DFT results

* a Si dangling bond (backed by one Ge, one O and one Si) near the interface of HfO2/SiO2 on Si0.75Ge0.25(001) strained to Si, 0.6 Å into the Si0.75Ge0.25 from interface 1, the upper (001) face of Si0.75Ge0.25 against SiO2, total charge 0, reaction: Si• + HF → Si-F + H: r²SCAN (remark: one path at one site in one model; the released atom ends up bonded, not free; the reactants have a lower arrangement; not checked against measurements) forward activation energy 0.95 eV, ΔE_rxn -0.91 eV
* amorphous Cu₅₀Ta₅₀ with one Ta atom replaced by Ag, site-averaged: RPBE on r2SCAN geometries (remark: not checked against measurements; a learned potential made the glass; only 2 sites gave a value) E_f of the substitutional defect relative to bulk Ag and bulk Ta 0.91 eV
* β-Si₃N₄(0001) surface terminated with 6.0 NH₂ and 6.0 NH per nm², band of the symmetric C-H stretch of CH3 bonded to Si (2 modes per cell) at the reacting site after the step N-H* + SiMe3(NMe2) → N-SiMe2(NMe2)* + CH4, supercell cross-section 1.5 nm²: r2SCAN+rVV10 (remark: the product may have lower forms) average length of the bonds undergoing the stretching vibration 1.095 Å, Cartesian harmonic force constant k coupling the two atoms along their bond 29.8 eV/Å²
* polar Hf₀.₅Zr₀.₅O₂ with Pca2_1 symmetry in bulk form, ordered alloy, at -1% biaxial strain in its (001) plane: PBEsol on r2SCAN+rVV10 geometries (remark: not checked against measurements) optical permittivity normal to (001) 5.23